[r²SCAN] AlV3 (I4/m): largest atomic moment = 1.87 μB, magnetisation = 0.00 T, lead of parallel spins over the best other order = -162.4 meV per magnetic atom
[r2SCAN+U] NiMg3CuO5 (Cm): largest atomic moment = 1.65 μB, magnetisation = 0.00 T, lead of parallel spins over the best other order = -61 meV per magnetic atom